{"formula": "HgLaPd3Rh", "sg": "R3m", "xc": "MACE-MPA-0 (machine-learned potential)", "bulk modulus B_0 [GPa]": 105}
{"formula": "Ba3CaFe2O9", "sg": "P-3m1", "case": "Ca_Ba⁰ center (site 1 of 2), cell size N_atoms = 30", "xc": "PBEsol+SOC", "total spin magnetic moment of the cell [Bohr magnetons]": 0.007, "largest on-site spin moment [Bohr magnetons]": 2.227, "max. abs. orbital moment on a single atom [Bohr magnetons]": 0.003}
{"formula": "MgS4Y8", "sg": "C2/m", "case": "C_i⁰ center, cell size N_atoms = 26", "xc": "r2SCAN", "density of states N(E) averaged over approximately E_F ± 0.4 eV [states/eV per atom]": 0.639}
{"formula": "In2S3 (indium sulphide)", "case": "As_S center (site 3 of 3) in a sheet, sublattice concentration 1/12", "xc": "HSE06", "calculated largest gap near E_F [eV]": 1.524, "calculated ε(lowest unoccupied) − ε(highest occupied) [eV]": 1.524, "total spin magnetic moment of the cell [Bohr magnetons]": 1, "largest on-site spin moment [Bohr magnetons]": 0.396}